Simulation summary

Q: What does HSE06+D3 give for C9H6AuClN3PS3 (space group P-1) (P = 4 GPa)?
A: The calculated lowest direct bandgap is 3.759 eV and the hole effective mass m_h* harmonically averaged over directions is 1.503 m_e.

Task: estimate the r2SCAN meta-GGA result for vanadium(IV) sulfide (space group Pa-3) (parallel (FM) spin order).
Answer: net magnetization 1.00 Bohr magnetons per atom